AgCuSbTe₃ (P2₁/m, #11) was studied in r2SCAN+rVV10, where its Ag 4d orbital occupancy per atom equals 9.8, its Ag 4d-band center vs. EF (occupied states) equals -4.52 eV, its Cu 3d orbital occupancy per atom equals 9.7, its Cu 3d-band center vs. EF (occupied states) equals -2.84 eV, its Sb 5s orbital occupancy per atom equals 1.9 and its Sb 5s-band center vs. EF (occupied states) equals -9.02 eV.
ordered Hf₂Sn₀.₅Ge₀.₅ (P4/mcc, #124) was studied in r2SCAN, where its Hf 5d orbital occupancy per atom equals 3.1, its Hf 5d-band center vs. EF (occupied states) equals -1.60 eV, its Sn 5s orbital occupancy per atom equals 1.2, its Sn 5s-band center vs. EF (occupied states) equals -8.34 eV, its Sn 5p orbital occupancy per atom equals 3.0 and its Sn 5p-band center vs. EF (occupied states) equals -3.38 eV.
Within r2SCAN+rVV10, C₅H₅AuClNO (P1̄, #2) is found to have a C 2p orbital occupancy per atom of 2.6, a band center ε_2p − E_VBM of occupied C states of -5.24 eV, an O 2p orbital occupancy per atom of 4.1, a band center ε_2p − E_VBM of occupied O states of -6.01 eV, a Cl 3p orbital occupancy per atom of 5.6 and a band center ε_3p − E_VBM of occupied Cl states of -2.28 eV.
Within r2SCAN, Ce₂Pt₂In (P4/mbm, #127) is found to have a Ce 5d orbital occupancy per atom of 2.2, a Ce 5d-band center vs. EF (occupied states) of -2.88 eV, a Ce 4f orbital occupancy per atom of 1.1, a Ce 4f-band center vs. EF (occupied states) of -0.52 eV, a Pt 5d orbital occupancy per atom of 8.9 and a Pt 5d-band center vs. EF (occupied states) of -3.49 eV.
Within r2SCAN, Sc3Pd5 (Cmmm) is found to have a Sc 3d orbital occupancy per atom of 1.7, a Sc 3d-band center vs. EF (occupied states) of -2.92 eV, a Pd 4d orbital occupancy per atom of 9.3 and a Pd 4d-band center vs. EF (occupied states) of -3.66 eV.
Rb₂SrNiF₆ (Fm3̄m, #225) was studied in r2SCAN+U, where its Rb 4p orbital occupancy per atom equals 6.0, its band center ε_4p − E_VBM of occupied Rb states equals -8.57 eV, its Ni 3d orbital occupancy per atom equals 8.1, its band center ε_3d − E_VBM of occupied Ni states equals -1.30 eV, its F 2p orbital occupancy per atom equals 5.8 and its band center ε_2p − E_VBM of occupied F states equals -2.40 eV.
U₂Co₂In (P4/mbm, #127) was studied in r2SCAN, where its U 6d orbital occupancy per atom equals 3.1, its U 6d-band center vs. EF (occupied states) equals -2.65 eV, its U 5f orbital occupancy per atom equals 2.9, its U 5f-band center vs. EF (occupied states) equals -0.94 eV, its Co 3d orbital occupancy per atom equals 7.8 and its Co 3d-band center vs. EF (occupied states) equals -2.20 eV.
Within r2SCAN, Sr₃ZnON₂ (P4/mmm, #123) is found to have a Zn 3d orbital occupancy per atom of 9.9, a band center ε_3d − E_VBM of occupied Zn states of -7.09 eV, an O 2p orbital occupancy per atom of 5.4, a band center ε_2p − E_VBM of occupied O states of -2.94 eV, a N 2p orbital occupancy per atom of 4.8 and a band center ε_2p − E_VBM of occupied N states of -1.67 eV.
Ba₁₀Bi₄O₃ (I4/mmm, #139) was studied in r2SCAN+rVV10, where its Ba 5p orbital occupancy per atom equals 5.9, its Ba 5p-band center vs. EF (occupied states) equals -14.78 eV, its Bi 6s orbital occupancy per atom equals 1.8, its Bi 6s-band center vs. EF (occupied states) equals -10.90 eV, its Bi 6p orbital occupancy per atom equals 4.8 and its Bi 6p-band center vs. EF (occupied states) equals -2.45 eV.
ZrTaV₂Ge₂ (P4mm, #99) was studied in r2SCAN, where its Zr 4d orbital occupancy per atom equals 3.2, its Zr 4d-band center vs. EF (occupied states) equals -2.39 eV, its Ta 5d orbital occupancy per atom equals 4.1, its Ta 5d-band center vs. EF (occupied states) equals -2.39 eV, its V 3d orbital occupancy per atom equals 4.0 and its V 3d-band center vs. EF (occupied states) equals -1.80 eV.
Within r2SCAN, PdInSn (Fmmm, #69) is found to have a Pd 4d orbital occupancy per atom of 9.3, a Pd 4d-band center vs. EF (occupied states) of -3.55 eV, an In 5s orbital occupancy per atom of 1.2, an In 5s-band center vs. EF (occupied states) of -5.17 eV, an In 5p orbital occupancy per atom of 1.9 and an In 5p-band center vs. EF (occupied states) of -3.74 eV.
Within r2SCAN+rVV10, Fr₂OsO₃ (P6₃/mmc, #194) is found to have an Os 5d orbital occupancy per atom of 5.7, a band center ε_5d − E_VBM of occupied Os states of -3.72 eV, an O 2p orbital occupancy per atom of 4.9 and a band center ε_2p − E_VBM of occupied O states of -4.28 eV.
Within r2SCAN, Sc₄Rh₂AuIn (R3̄m, #166) is found to have a Sc 3d orbital occupancy per atom of 1.8, a Sc 3d-band center vs. EF (occupied states) of -2.25 eV, a Rh 4d orbital occupancy per atom of 8.4, a Rh 4d-band center vs. EF (occupied states) of -2.47 eV, an Au 5d orbital occupancy per atom of 9.5 and an Au 5d-band center vs. EF (occupied states) of -5.51 eV.
La₃MgSn₁₂ (P4/mmm, #123) was studied in r2SCAN, where its Sn 5p orbital occupancy per atom equals 2.5 and its Sn 5p-band center vs. EF (occupied states) equals -2.93 eV.
LaB₂O₄Cl (P1̄, #2) was studied in r2SCAN, where its La 5d orbital occupancy per atom equals 1.1, its band center ε_5d − E_VBM of occupied La states equals -2.61 eV, its La 4f orbital occupancy per atom equals 0.2, its band center ε_4f − E_VBM of occupied La states equals -1.75 eV, its B 2p orbital occupancy per atom equals 1.1 and its band center ε_2p − E_VBM of occupied B states equals -5.30 eV.
Within r2SCAN, Ba2RhZn6 (P-3m1) is found to have a Ba 5p orbital occupancy per atom of 6.0, a Ba 5p-band center vs. EF (occupied states) of -13.80 eV, a Rh 4d orbital occupancy per atom of 9.0, a Rh 4d-band center vs. EF (occupied states) of -2.12 eV, a Zn 3d orbital occupancy per atom of 10 and a Zn 3d-band center vs. EF (occupied states) of -7.35 eV.
C₂H₆GaI₃Se (P2₁/c, #14) was studied in r2SCAN+rVV10, where its Ga 4s orbital occupancy per atom equals 1.1, its band center ε_4s − E_VBM of occupied Ga states equals -6.69 eV, its Ga 4p orbital occupancy per atom equals 1.8, its C 2p orbital occupancy per atom equals 3.4, its H 1s orbital occupancy per atom equals 0.6 and its band center ε_1s − E_VBM of occupied H states equals -5.30 eV.
Within r2SCAN, Y4Ni4Bi3Sb5 (P-4m2) is found to have a Bi 6p orbital occupancy per atom of 3.3, a Bi 6p-band center vs. EF (occupied states) of -2.93 eV, a Sb 5s orbital occupancy per atom of 1.6, a Sb 5s-band center vs. EF (occupied states) of -9.93 eV, a Sb 5p orbital occupancy per atom of 3.7 and a Sb 5p-band center vs. EF (occupied states) of -3.46 eV.
Within r2SCAN+rVV10, Cs₄KCuSb₂ (R3̄m, #166) is found to have a Cs 5p orbital occupancy per atom of 6.0, a band center ε_5p − E_VBM of occupied Cs states of -9.87 eV, a K 3p orbital occupancy per atom of 6.0, a band center ε_3p − E_VBM of occupied K states of -16.26 eV, a Cu 3d orbital occupancy per atom of 9.8 and a band center ε_3d − E_VBM of occupied Cu states of -1.96 eV.
Bi₆PuO₁₂ (P1̄, #2) was studied in r2SCAN+U, where its Bi 6s orbital occupancy per atom equals 1.7, its band center ε_6s − E_VBM of occupied Bi states equals -8.15 eV, its Bi 6p orbital occupancy per atom equals 1.3, its band center ε_6p − E_VBM of occupied Bi states equals -3.53 eV, its Pu 6d orbital occupancy per atom equals 1.6 and its band center ε_6d − E_VBM of occupied Pu states equals -3.81 eV.
Within r2SCAN+U, Ce₃NbO₇ (Cmcm, #63) is found to have a Ce 5d orbital occupancy per atom of 1.1, a band center ε_5d − E_VBM of occupied Ce states of -5.09 eV, a Ce 4f orbital occupancy per atom of 1.2, a band center ε_4f − E_VBM of occupied Ce states of -0.57 eV, a Nb 4d orbital occupancy per atom of 2.5 and a band center ε_4d − E_VBM of occupied Nb states of -6.33 eV.
Tl₂HfO₃ (P2₁/m, #11) was studied in r2SCAN+rVV10, where its O 2p orbital occupancy per atom equals 4.9 and its band center ε_2p − E_VBM of occupied O states equals -2.49 eV.
Within r2SCAN, CaLaIrPd (F4̄3m, #216) is found to have a La 5d orbital occupancy per atom of 2.3, a La 5d-band center vs. EF (occupied states) of -2.39 eV, a La 4f orbital occupancy per atom of 0.2, a La 4f-band center vs. EF (occupied states) of -1.76 eV, an Ir 5d orbital occupancy per atom of 8.3 and an Ir 5d-band center vs. EF (occupied states) of -1.71 eV.
ScZn₂In (Ama2, #40) was studied in r2SCAN, where its In 5p orbital occupancy per atom equals 2.9 and its In 5p-band center vs. EF (occupied states) equals -3.36 eV.
NaYbFeO3 (C2/m) was studied in r2SCAN+U, where its Yb 5d orbital occupancy per atom equals 1.3, its Yb 5d-band center vs. EF (occupied states) equals -4.28 eV, its Yb 4f orbital occupancy per atom equals 13.1, its Yb 4f-band center vs. EF (occupied states) equals -1.89 eV, its Fe 3d orbital occupancy per atom equals 6.1 and its Fe 3d-band center vs. EF (occupied states) equals -4.00 eV.
SrNiHfS₃ (P2₁/m, #11) was studied in r2SCAN, where its Ni 3d orbital occupancy per atom equals 8.9, its Ni 3d-band center vs. EF (occupied states) equals -1.79 eV, its Hf 5d orbital occupancy per atom equals 2.9, its S 3p orbital occupancy per atom equals 4.9 and its S 3p-band center vs. EF (occupied states) equals -4.81 eV.
Within r2SCAN, NbMnAl2 (P4/mmm) is found to have a Nb 4d orbital occupancy per atom of 4.4, a Nb 4d-band center vs. EF (occupied states) of -2.20 eV, a Mn 3d orbital occupancy per atom of 5.8, a Mn 3d-band center vs. EF (occupied states) of -2.29 eV, an Al 3p orbital occupancy per atom of 2.3 and an Al 3p-band center vs. EF (occupied states) of -3.47 eV.
Na₂ZrBr₆ (R3̄, #148) was studied in r2SCAN+rVV10, where its Zr 4d orbital occupancy per atom equals 2.5, its Br 4p orbital occupancy per atom equals 5.4 and its band center ε_4p − E_VBM of occupied Br states equals -1.38 eV.
Fr₃Ca₂H₇ (I4/mmm, #139) was studied in r2SCAN, where its H 1s orbital occupancy per atom equals 1.6 and its band center ε_1s − E_VBM of occupied H states equals -0.88 eV.
Within r2SCAN+rVV10, C₆H₁₂CaN₄O₉S₂ (P1̄, #2) is found to have a C 2p orbital occupancy per atom of 2.8, a band center ε_2p − E_VBM of occupied C states of -4.39 eV, an O 2p orbital occupancy per atom of 4.9, a band center ε_2p − E_VBM of occupied O states of -3.15 eV, a N 2p orbital occupancy per atom of 3.4 and a band center ε_2p − E_VBM of occupied N states of -4.43 eV.
ZnMnGa₄Se₈ (C2, #5) was studied in r2SCAN+rVV10, where its Zn 3d orbital occupancy per atom equals 10, its band center ε_3d − E_VBM of occupied Zn states equals -6.46 eV, its Mn 3d orbital occupancy per atom equals 5.3, its band center ε_3d − E_VBM of occupied Mn states equals -2.52 eV, its Ga 4s orbital occupancy per atom equals 1.0 and its band center ε_4s − E_VBM of occupied Ga states equals -7.15 eV.
Within r2SCAN, Rh₂SiSb (Pmc2₁, #26) is found to have a Rh 4d orbital occupancy per atom of 8.4, a Rh 4d-band center vs. EF (occupied states) of -3.11 eV, a Si 3p orbital occupancy per atom of 2.6, a Si 3p-band center vs. EF (occupied states) of -3.95 eV, a Sb 5s orbital occupancy per atom of 1.5 and a Sb 5s-band center vs. EF (occupied states) of -10.34 eV.